Simulation summary

Within GGA-PBEsol, monoclinic NbWAsP3 (Cm, #8) (-1.2% (001) biaxial strain) is found to have a longest distance from As to its first shell of neighbours of 2.839 Å and a strain normal to the (001) plane of 0.961 %. Within r2SCAN meta-GGA, orthorhombic GaAl2B2As5 (Imm2, #44) is found to have a longest distance from As to its first shell of neighbours of 2.414 Å. Within GGA-PBEsol, In2Ga8As5Sb5 (Cm) (-2% biaxial strain in the (001) plane) is found to have a longest distance from As to its first shell of neighbours of 2.606 Å and a strain normal to the (001) plane of 1.462 %. monoclinic Ta2As3P (Cm, #8) (uniaxial strain ∥ [001]: +1%) was studied in GGA-PBEsol, where its longest distance from As to its first shell of neighbours equals 2.985 Å and its mean transverse strain equals -0.217 %. triclinic In2Ga5As7 (P1, #1) (-2.4% (100) biaxial strain) was studied in r2SCAN meta-GGA, where its longest distance from As to its first shell of neighbours equals 2.622 Å and its strain normal to the (100) plane equals 1.548 %. monoclinic In3GaP2As2 (Cm, #8) (-1.6% (010) biaxial strain) was studied in GGA-PBE, where its longest distance from As to its first shell of neighbours equals 2.653 Å and its strain normal to the (010) plane equals 1.100 %. Within rev-vdW-DF2, orthorhombic Sn2AsF (Pmn21, #31) (P = 1 GPa) is found to have a longest distance from As to its first shell of neighbours of 2.778 Å and a change in volume of -3.515 %. Within r2SCAN meta-GGA, orthorhombic Cu6SbAsSe8 (Amm2, #38) (-0.75% (001) biaxial strain) is found to have a longest distance from As to its first shell of neighbours of 2.480 Å and a strain normal to the (001) plane of 0.962 %. CuGaAsCl (I212121) (at 8 GPa) was studied in GGA-PBE, where its longest distance from As to its first shell of neighbours equals 2.335 Å and its change in volume equals -14.58 %. monoclinic In4Ga2P3As3 (Cm, #8) (+3% (001) biaxial strain) was studied in DFT-LDA, where its longest distance from As to its first shell of neighbours equals 2.630 Å and its strain normal to the (001) plane equals -1.762 %. orthorhombic AlGaPAs (Pmc21, #26) (P = 1.5 GPa) was studied in GGA-PBEsol, where its longest distance from As to its first shell of neighbours equals 2.438 Å and its change in volume equals -1.826 %. orthorhombic TiPdAlAs (Pmn21, #31) was studied in GGA-PBE, where its longest distance from As to its first shell of neighbours equals 2.831 Å. monoclinic Co6AsP (C2, #5) (-0.5% (010) biaxial strain) was studied in GGA-PBEsol, where its longest distance from As to its first shell of neighbours equals 2.430 Å and its strain normal to the (010) plane equals 0.557 %. triclinic In2Ga3AsN4 (P1, #1) (uniaxial strain ∥ [001]: +0.8%) was studied in GGA-PBEsol, where its longest distance from As to its first shell of neighbours equals 2.517 Å and its mean transverse strain equals -0.219 %. Within GGA-PBE, orthorhombic In3Al2As2Sb3 (Imm2, #44) is found to have a longest distance from As to its first shell of neighbours of 2.703 Å. Within GGA-PBEsol, orthorhombic LiFe2ZnAs2 (Pmma, #51) (+1% (001) biaxial strain) is found to have a longest distance from As to its first shell of neighbours of 2.804 Å and a strain normal to the (001) plane of -0.736 %. monoclinic BaPdZnAs2 (C2/m, #12) (+2.4% (001) biaxial strain) was studied in GGA-PBE, where its longest distance from As to its first shell of neighbours equals 2.677 Å and its strain normal to the (001) plane equals -1.404 %. InAlPAs (Pmm2) (-0.75% biaxial strain in the (001) plane) was studied in GGA-PBEsol, where its longest distance from As to its first shell of neighbours equals 2.596 Å and its strain normal to the (001) plane equals 0.823 %. Within r2SCAN meta-GGA, monoclinic InGa3As3Sb (Cm, #8) (uniaxial strain ∥ [001]: +4.5%) is found to have a longest distance from As to its first shell of neighbours of 2.635 Å and a mean transverse strain of -0.975 %. Within r2SCAN meta-GGA, monoclinic Zn2Ge2AsP3 (C2, #5) (P = 4.5 GPa) is found to have a longest distance from As to its first shell of neighbours of 2.400 Å and a change in volume of -4.851 %. Within GGA-PBE, monoclinic OsRuAs4 (P2/m, #10) (uniaxial strain ∥ [001]: -0.75%) is found to have a longest distance from As to its first shell of neighbours of 2.515 Å and a mean transverse strain of 0.138 %. Within GGA-PBE, InGaPAs (Pmn21) (+1% biaxial strain in the (001) plane) is found to have a longest distance from As to its first shell of neighbours of 2.680 Å and a strain normal to the (001) plane of -0.953 %. Within DFT-LDA, monoclinic InGa2AlAs4 (Cm, #8) (uniaxial strain ∥ [001]: +1.5%) is found to have a longest distance from As to its first shell of neighbours of 2.604 Å and a mean transverse strain of -0.378 %. Within GGA-PBEsol, orthorhombic In4PAs3 (Pmm2, #25) (+2.4% (001) biaxial strain) is found to have a longest distance from As to its first shell of neighbours of 2.663 Å and a strain normal to the (001) plane of -2.826 %.